First-principles data

crystal, symmetry, case, functional, remark, work function [eV], measured
CrRu₄Ti₃(110) surface, "P4/mmm, No. 123", t_film = 8.6 Å, DFT (PBEsol), -, 4.66, -
CoPt₄V₅(110) surface, "P4/mmm, No. 123", t_film = 3.8 Å, DFT (PBEsol), -, 4.70, -
Bi₂InTe₄, "R3̄m, No. 166", "ultrathin sheet, 1-layer slab", r2SCAN+D3(BJ), -, 4.75, -
BCCuY(100) surface, "P4/nmm, No. 129", t_film = 5.3 Å, HISS, doubtful, 3.72, -
Ni₃Rh₂, -, "thin (001)-oriented layer, t_film ≈ 13 Å, surface ∥ parent {110}_cubic, outermost Ni → Co", hybrid DFT (HSE06), doubtful, 4.42, -
BaRuY₃(001) surface, "Pmma, No. 51", t_film = 19.9 Å, DFT (r2SCAN), -, 2.76, -
manganese aluminum, -, "thin (100)-oriented layer, around 8 Å in thickness, indices relative to the ordered structure's axes", DFT (PBEsol), -, 4.71, -
WMoGe2Si2, P4/mmm, "(110) surface, 6.9 Å film", r2SCAN+SOC, -, 4.34, -
Ni₄Rh₅(101) surface, "I4/mmm, No. 139", t_film = 6.6 Å, hybrid DFT (HSE06), -, 4.55, -
MgSn₂Y(100) surface, "I4/mmm, No. 139", t_film = 6.8 Å, DFT (LDA), -, 3.43, -
AuInSb(110) surface, "F4̄3m, No. 216", t_film = 9.4 Å, hybrid DFT (HSE06), -, 4.30, -
Pd₈PtZn₂(100) surface, "C2/m, No. 12", t_film = 20.1 Å, DFT (r2SCAN), -, 4.60, -
In₂Mg₅Sr(010) surface, "Immm, No. 71", t_film = 13.0 Å, DFT (PBEsol), -, 3.41, -
dicopper oxide(101) surface, "P4₃2₁2, No. 96", t_film = 3.5 Å, DFT (PBEsol), -, 4.95, "Cu2O (cuprite, Pn-3m): work function = 4.84 eV (300 K, approximate)"
Br₆Rb₂W(111) surface, "Fm3̄m, No. 225", t_film = 17.9 Å, MS-PBEl, -, 4.05, -
NiSi₂Ti, -, "thin (100)-oriented layer, thickness ≈ 11 Å, indices referred to the ordered cell, Zr substituted for the outermost Ti", hybrid DFT (HSE06), -, 4.15, -
manganese disilicide(001) surface, "I4/mmm, No. 139", t_film = 14.6 Å, DFT (PBEsol), -, 4.60, -
In₄LaRu, -, "thin (001)-oriented layer, around 15 Å in thickness, indices relative to the ordered structure's axes", DFT (PBEsol), -, 3.39, -
La₂Sb(100) surface, "I4/mmm, No. 139", t_film = 6.9 Å, DFT (r2SCAN), -, 2.74, -
BaPt2Zn2, I4/mmm, "(100) surface, 10.8 Å film", hybrid DFT (HSE06), -, 3.28, -
AuCu₂Pd₂(001) surface, "C2/m, No. 12", t_film = 8.6 Å, r2SCAN+SOC, -, 4.60, -
TiV₅(100) surface, "Cmmm, No. 65", t_film = 6.4 Å, DFT (r2SCAN), -, 4.88, -
Sn₂Ta(0001) surface, "P6₄22, No. 181", t_film = 7.4 Å, HSEsol+SOC, -, 4.32, -
S₅TeZr₃, -, "P on the S site (PS) (site 1 of 2) in a sheet, substituted fraction x = 1/20", optB88-vdW, doubtful, 6.27, -